gallium interstitial near the heterointerface of an amorphous Al₂O₃ film on amorphous InGaZn₄O₇, 6.7 Å into the amorphous InGaZn4O7 from interface 2, bonded to 5 O at charge +3
functional: TASK
remark: one site in one model; shallow levels aren't counted; includes a wider rearrangement of the stack; the defect moves or rebonds away from this site
stable charge q between the valence and conduction band edges of a-InGaZn₄O₇: 3 e

ZrO2/SiO2 on Si(001), Si dangling bond (backed by three Si) (charge 0; spin moment 1 μB; 0.6 Å into the Si from the Si/SiO2 interface at the channel's upper face; nearest its centre are Si at 0.0 Å, Si at 2.3 Å and Si at 2.4 Å) in a stack
functional: PBEsol on HSE06 geometries
remark: atoms' shifts narrowly missed their lab check; one small model of the interface
initial-state Si 2p BE with the defect minus that without it, for one atom 3.7 Å from the defect center: 0.01 eV
initial-state Si 2p BE with the defect minus that without it, for one atom 3.8 Å from the defect center: 0.01 eV
initial-state Si 2p BE with the defect minus that without it, for one atom 3.9 Å from the defect center: 0.02 eV
initial-state O 1s BE with the defect minus that without it, for one atom 4.0 Å from the defect center: 0.01 eV
initial-state ΔBE(Si 2p) due to the defect (avg. of 4 atoms, 4.1 Å from defect center): 0.01 eV
initial-state O 1s BE with the defect minus that without it, for one atom 4.2 Å from the defect center: 0.00 eV

a-InZnO (In:Zn = 5:1), In atom (bonded to 6 O; 2.84 Å from the defect) at an O vacancy holding two H (charge +2; as one H on metal and a hydroxyl; the missing O was bonded to 3 In; nearest metals In at 1.9 Å, In at 2.2 Å, In at 2.7 Å, In at 3.1 Å and In at 3.3 Å)
functional: r²SCAN
remark: not checked against measurements; a learned potential made the glass; without the cell's charged background, about 0.2 eV higher per unit of positive charge; with the core hole its sign may differ
initial-state In 1s core-level binding energy shift relative to the In average in the defect-free film: -0.14 eV
initial-state In 1s core-level binding energy shift relative to the same atom in the defect-free structure: 0.09 eV

ZrF₄ (amorphous), reaction ZrBr* + F* + SiBr4(g) → ZrBr2* + SiFBr3(g) at a top Zr atom (originally bonded to 6 F), 1.39 nm² cell
functional: rev-vdW-DF2//r2SCAN+rVV10
remark: not checked against measurements; one site of one small amorphous model
energy change on ligand uptake: 0.15 eV

the first transition state in the aqueous cleavage of the Ti-N bond of Ti(OH)3-NHTi(OH)3 (a cluster model of the oxidised surface of a nitride of Ti) by HO2⁻ (keeping its O-O bond), 3 further explicit waters, etchant at 1 mol/L, a path on which the metal first binds the new group; at this point: Ti-O forms
functional: B3LYP-D4/C-PCM
abs(ν_imag): 51 cm^-1
angle θ between the incipient bond and the bond to the leaving group (LG): 72 deg

polar orthorhombic (Pca21) Hf0.5Zr0.5O2 with Zn on 3.12% of the cation sites and compensating vacancies on 1.56% of the O sites, (001) film at +2% biaxial strain, one quasi-random Zr16Hf15ZnO63 cell, uniform polarization reversal through the tetragonal structure
functional: r2SCAN+rVV10
remark: the tetragonal structure is no minimum here, so the path may pass by others
mean anion shift relative to the cation sublattice: 0.491 angstrom
effective charge per anion over the polarization reversal path: -1.87 e

step CH₃OH* → CH₃O* + H* on hfac-precovered Rh(111) (1.3 hfac/nm²), 1.57 nm² cell, hfac: hexafluoroacetylacetonate
functional: rev-vdW-DF2
remark: this method missed its lab check on clean surfaces' barriers; the barrier may be too high, as the path starts above the reactants' lowest state; the clean surface's cell may differ in width
transition-state energy relative to that on the clean surface, both referenced to the gas phase: -0.04 eV

F_O in amorphous In-Zn oxide (In:Zn = 1:2), at an O site originally bonded to Zn at 1.95 Å, In at 2.15 Å, In at 2.23 Å, Zn at 2.46 Å, In at 2.48 Å
functional: DD-PBE0
remark: a learned potential made the glass; not checked against measurements; one site in one model; one of its charges may have a lower form
trap depth Ec − Et (+/-): -1.42 eV

Be at the Σ3 (112)[1-10] symmetric tilt grain boundary in bcc Mo, one solute atom per 0.73 nm²
functional: GGA-PBEsol
remark: the same calculation in r2SCAN missed its lab check
segregation energy at the most stable site, relative to a substitutional site in bulk Mo (negative = favorable segregation): -0.12 eV

ordered Hf₀.₅Zr₀.₅O₂ [Pc], nitrogen replacing oxygen complexed with aluminum replacing hafnium (NO–AlHf), polar orthorhombic phase, Hf and Zr in alternate (001) planes, charge +3, at a 3-fold site of O, C1 symmetry, local vibrational mode: the 2nd highest of 2, an asymmetric O-N-O stretch
functional: PBEsol at r2SCAN's lattice
remark: its lab check passed, but had no case like this
wave number within the harmonic approximation: 961 cm^-1

Ge dangling bond (backed by three O) with P in place of the Ge near the interface of GeO2 on Ge(001), 3.6 Å into the amorphous GeO2 from interface 2
functional: HISS
remark: one site in one model; shallow levels aren't counted
charge state of lowest formation energy over the whole Ge band gap: 0.00 e

the gas-phase ligand exchange Sn(C2H5)2(CH3)2 + Zn(C2H5)2 → Sn(C2H5)3(CH3) + Zn(C2H5)(CH3)
functional: ωB97X-D3(BJ)
first reactant's reacting Sn–C bond length: 2.14 angstrom
Sn–C Mayer bond order in the first reactant (reacting bond): 1.04
Hirshfeld stockholder charge of the first reactant's tin atom: 0.50 e
reacting Zn-C bond distance in reactant 2: 1.96 angstrom
second-reactant Mayer bond order for the Zn–C bond that undergoes reaction: 0.97
charge on the zinc centre in the second reactant by Hirshfeld partitioning: 0.48 e

H-terminated Si(110) (one H per top-layer Si atom), C atom (in C5H3F6O2; bonded to 2 C and O) of reacted hexafluoroacetylacetone (enol) (turned into C5H3F6O2 (with H from the slab, on Si)), coverage 0.80 per nm²
functional: r2SCAN ΔSCF on r2SCAN+rVV10 geometries
remark: its lab check passed, but had no case like this; other products may be lower; less sure, as electrons probably drifted into a level that the hole pulls down
C 1s BE (vs. E_vac of the adsorbate-free surface, one-point calibration to experiment): 291.80 eV

CHOH adsorbate on Ir(111) precovered with acetylacetonate (acac) at an areal density of 3.1 nm⁻², 1.61 nm² cell, acac: acetylacetonate
functional: RPBE//rev-vdW-DF2
remark: the same calculation in rev-vdW-DF2 missed its lab check on clean surfaces; the layer rearranges into a lower form than its reference; the layer has a lower arrangement that the search missed; the search may have missed a lower arrangement of the layer
energy of formation from CH₄(g), H₂O(g) and H₂(g): 2.99 eV

Ga₂O₃ in the amorphous state, Ga atom (bonded to 4 O; to 5 O without the defect; 2.05 Å from the defect) at an O vacancy (charge 0; the missing O was bonded to 3 Ga; nearest metals Ga at 1.5 Å, Ga at 1.6 Å, Ga at 2.1 Å, Ga at 3.2 Å and Ga at 3.4 Å)
functional: r²SCAN
remark: not checked against measurements; a learned potential made the glass; with the core hole its sign may differ
initial-state Ga 1s core-level binding energy shift relative to the Ga average in the defect-free film: 0.80 eV
initial-state Ga 1s core-level binding energy shift relative to the same atom in the defect-free structure: 0.68 eV

the reaction SiFN(CH3)2* → N(CH3)2* + SiF* on Co/Si-terminated CoSi2(110)
functional: harmonic transition-state theory on rev-vdW-DF2
remark: this method missed its lab check on barriers; the surface itself rearranges
log10(k1/s⁻¹), forward step, T = 200 °C: 8.9
log10(k1/s⁻¹), forward step, T = 300 °C: 9.8
log10(k1/s⁻¹), forward step, T = 400 °C: 10.4

C (carbon) [Fd3̄m], sulfur at a substitutional site complexed with sulfur at a substitutional site (SC–SC), charge -1, spin 1/2, about Cs symmetry, nucleus: C with 3 C at 1.52 to 1.55 Å and 1 S at 2.10 Å, 2.1 Å from the atom with the most spin
functional: HSE
¹³C hyperfine A-tensor eigenvalue closest to zero: 72.5 MHz
¹³C hyperfine principal value A2 (intermediate in magnitude): 72.8 MHz
largest-magnitude principal value of the ¹³C hyperfine tensor: 112 MHz
core spin-polarisation contribution to the ¹³C Fermi contact term: -14.5 MHz

monoclinic HfO2 [P21/c], Mg on Hf's site next to Nb on Hf's site, charge -2, spin 1/2, about C1 symmetry, nucleus: O with 1 Nb at 1.92 Å, 1 Mg at 2.05 Å and 1 Hf at 2.08 Å, 1.92 Å from the atom with the most spin
functional: PBEsol on HSE06 geometries
¹⁷O isotropic hyperfine coupling constant: 3.74 MHz
uniaxial hyperfine constant b of the oxygen-17 nucleus (A∥ = a + 2b): -5.58 MHz
electric quadrupole interaction constant eQV_zz/h of O-17: 1.92 MHz
spin-up minus spin-down electron count in the atom's Voronoi cell: 0.034 electrons

AlN (aluminium nitride), hydrogen interstitial complexed with titanium replacing aluminum (Hᵢ–Ti_Al), net spin 0 μB at charge 0 and 1 μB at charge -1
functional: HISS
remark: such values missed their lab check
FWHM at 0 K of the luminescence from electron capture by a centre of charge 0: 0.65 eV
photoluminescence linewidth at 0 K for recombination of a valence-band hole with the defect in charge state -1: 0.64 eV

4H-carborundum, oxygen interstitial complexed with a silicon antisite on the carbon site (Oᵢ–Si_C), in its lowest form at each charge
functional: DD-r2SCAN
remark: not checked against measurements
V_rel (q = +2, EF = VBM): 17.1 Å³
V_rel (q = +2, EF = CBM): 18.0 Å³
strain derivative of the defect formation energy, dE_f/dε, for biaxial tension in the (001) plane, q = +2, EF at the VBM: -408 meV/%
rate of change of the formation energy with uniaxial-stress tensile strain along [100], q = +2, Fermi energy at the valence band edge, lowest value over orientations: -281 meV/%
max. dE_f/dε over orientations (uniaxial stress ∥ [100], tensile ε > 0, q = +2, EF = E_VBM): 44 meV/%

Sb occupying Si sites at the coincidence-lattice interface of tetragonal MoSi₂(110) against Ta-terminated TaN(0001) (WC structure), one solute atom per 0.71 nm², matched at 4:9 surface cells, rotated by 0.1°, TaN strained by 2.8% and 2.5%
functional: GGA-PBEsol
remark: the same calculation in r2SCAN missed its lab check; an idealized interface, with no sites tried inside the TaN; the conductor would break within itself first
solute-induced change in the work of separation per solute atom in the Rice-Wang model, solute on the TaN side after fracture (negative = embrittling): -2.75 eV

amorphous In-Ga-Zn oxide (In:Ga:Zn = 2:1:2), hydroxyl's O at interstitial H (charge +1)
functional: r2SCAN with a full core hole
remark: such values missed their lab check; a learned potential made the glass; some sites aren't minima in HSE06; some sites include a lasting rearrangement of the glass
1σ spread of the O K-edge absorption centroid over 28 sites: 0.28 eV
E_centroid (O K-edge XAS, 528–548 eV, 1 eV broadening, calibrated to expt. ZnO peak, avg. of the 4 sites bonded to 2 In): 539.19 eV
O K-edge XAS centroid (528–548 eV, 1 eV broadening, calibrated to the measured ZnO peak), averaged over the 3 sites bonded to 2 In and 1 Ga: 539.78 eV
O K-edge XAS centroid (528–548 eV, 1 eV broadening, calibrated to the measured ZnO peak), averaged over the 6 sites bonded to 2 In and 1 Zn: 539.34 eV
O K-edge XAS centroid (528–548 eV, 1 eV broadening, calibrated to the measured ZnO peak), averaged over the 4 sites bonded to 1 In and 1 Zn: 539.42 eV
O K-edge XAS centroid (528–548 eV, 1 eV broadening, calibrated to the measured ZnO peak), averaged over the 4 sites bonded to 1 In and 2 Zn: 539.23 eV

calcium ad-atom on a single freestanding sheet of 2H-phase WS₂
functional: r2SCAN+rVV10 + spin-orbit coupling
remark: a shallow level, mostly set by the cell's size; depends on the cell's size; such values missed their lab check
trap level Et − Ev (+/0): 1.24 eV
donor ionization energy (+/0): 0.47 eV
ε(+1/0) − E_vac: -4.48 eV

pristine (100)-oriented Si₀.₅Ge₀.₅ surface with p(2×2)-ordered asymmetric dimers, one impact of a neutral 15 eV Ar atom, incident along the normal, aimed at a point 0.1 Å from the highest atom, which is Ge, on a line that passes 0.09 Å from Ge at the top and 1.84 Å from Ge 1.7 Å below the top, slab at 0 K, depths below the host's highest atom, negative above it
functional: r2SCAN molecular dynamics
remark: the slab is thin for this impact; one trajectory, not a mean
projectile depth position (t = 1.3 fs): -3.89 angstrom
projectile depth position (t = 8.9 fs): -3.24 angstrom
projectile depth position (t = 16.7 fs): -2.59 angstrom
projectile depth position (t = 24.8 fs): -1.95 angstrom
projectile depth position (t = 32.9 fs): -1.48 angstrom
projectile depth position (t = 46.9 fs): -1.47 angstrom